crystal, space group, system, theory, remark, result
substitutional P on one Si site 2.5 Å below the Si-terminated (112) surface of tetragonal MoSi2, -, -, BEEF-vdW on rescaled rev-vdW-DF2 geometries, the same calculation in rev-vdW-DF2 missed its lab check on pure metals, "reaction energy of P-for-Si substitution by PH3 gas, with 3/2 H2(g) and solid Si as by-products -0.11 eV; energy of segregation from the corresponding site 4.4 Å deep to this site (negative if favorable) -0.02 eV"
zinc-blende Si0.5Ge0.5, F-43m, "Cu_{Si}, an ordered alloy, charge 0, spin 1/2, about Cs symmetry, nucleus: Ge with 4 Si at 2.40 to 2.41 Å, 3.95 Å from the atom with the most spin", r2SCAN on HSE06 geometries, "not the lowest state that a search found; not HSE06's ground state; probably depends on the cell's size; a mean over unlike nuclei or directions; sensitive to the k-mesh; rough, as it's sensitive to the k-mesh; the isotropic part lacks core polarization", isotropic ⁷³Ge hyperfine constant -6.84 MHz; anisotropic ⁷³Ge hyperfine coupling constant b (A∥ = a + 2b) -1.95 MHz
t-phase ZrO2 (P42/nmc) with 3.12% Be (cation-site basis) and 1.56% compensating O vacancies (O-site basis), -, "coherent with the (111) plane of the polar phase at 0% biaxial strain, in its own most stable orientation, one SQS supercell (Zr31BeO63)", DFT-r2SCAN, the same calculation in r2SCAN+rVV10 missed its lab check, "orientationally averaged static dielectric constant, clamped cell 45.0; static permittivity normal to the film at fixed strain, with its fourfold axis at about 55° to the film's normal 41.3; minimum principal static dielectric constant (clamped, constant strain) 19.8; intermediate principal value of the clamped static dielectric tensor 51.8; largest principal static ε_r at constant strain 63.4"
α-Al2O3, -, "P_{O}, direction-averaged, q = -1, n_def = 1e20 cm⁻³, carrier-phonon scattering not included", PBEsol (partly with r2SCAN force constants) + T-matrix and Boltzmann transport, the same calculation in r2SCAN missed its lab check on dopants that give free carriers; the defect's scattering is probably a little low, lattice thermal conductivity κ_L at room temperature including only the force-constant perturbation of the defect 27.6 W m-1 K-1
MoOCl4 adsorbed on H-terminated Si(100)-(2×1) with one H per dimer atom, -, "molecular adsorption, coverage 0.85 nm⁻²", RPBE-D3//r2SCAN+rVV10, "not checked against measurements; partly dissociated, with a bond stretched by over 18%; at best metastable, as a reacted form is lower in r2SCAN+rVV10; a bond of the surface opens", adsorption energy (negative if bound) -0.74 eV
WCl + S⁺ + 2e⁻ channel in the electron ionization of gas-phase WSCl, -, -, PBE0-D3(BJ)//ωB97X-D3(BJ), not checked against measurements, minimum energy thermochemically required for the reaction at 0 K 15.87 eV
SiO2, P3121, "α-quartz structure, in tension along [10-11], other stresses relaxed", RPBE, "the indices depend on the axes' setting, which may be turned 180° about c from the usual one", true tensile stress at 1% strain 0.85 GPa; true tensile stress at 2.5% strain 2.28 GPa; true tensile stress at 3.8% strain 4.00 GPa; true tensile stress at 5% strain 5.92 GPa; true tensile stress at 7.5% strain 10.2 GPa; true tensile stress at 10% strain 14.9 GPa
GaN(0001) covered by 3/4 ML NH2 + 1/4 ML NH3 at Ga atop sites, -, "band of the torsion of NH3 bonded to Ga (one mode per cell), 1.0 nm² surface cell", r2SCAN+rVV10, the slab has an unscreened polarization field, ω_harm 578 cm^-1; harmonic frequency ω of the deuterated analog (D for H) 421 cm^-1
neutral loss of OH on electron ionization of gas-phase HOCH2CH2OH (giving rearranged CH2CH2OH⁺ + 2e⁻), -, parent molecule: ethylene glycol, r2SCAN-D4//ωB97X-D3(BJ), -, minimum energy thermochemically required for the reaction at 0 K 10.23 eV
reaction NiFCl(g) → NiF(g) + Cl(g), -, -, r2SCAN-D4//ωB97X-D3(BJ), not checked against measurements; an electronic state is unsure, bond dissociation energy (BDE) at 0 K 4.52 eV
one Cu adatom on the Ta(110) surface biaxially compressed by 1.5%, -, -, RPBE, the same calculation in r2SCAN+rVV10 missed its lab check on metal adatoms, "adatom adsorption energy E_ads (gas-phase atom as zero, negative if bound) -3.285 eV"
solid Sn(Me)3(OH), -, "chain structure, space group P21, an ordered model of a disordered crystal", r2SCAN+rVV10//rev-vdW-DF2, the same calculation in rev-vdW-DF2 missed its lab check on differences between like compounds; melting and decomposition are ignored, log10(p_vap/Pa) at 0 °C -2.6; log10(p_vap/Pa) at 25 °C -1.0; log10(p_vap/Pa) at 50 °C 0.3; log10(p_vap/Pa) at 100 °C 2.5; temperature at which the vapour pressure of the solid reaches 1 Torr 364 K